Simulation summary

We ran GGA-PBE on Si substituting for Ga in GaAl3O6 (R3) (1 in 4) (remark: doubtful: it includes the strain energy of another functional's geometry) and found that its substitution energy E_sub is 1.44 eV.
We ran AM05 on a neutral O interstitial in hexagonal ReB2 (P63/mmc) (54-atom cell, Re-rich) (remark: doubtful: it includes the strain energy of another functional's geometry) and found that its ΔEf is 2.62 eV.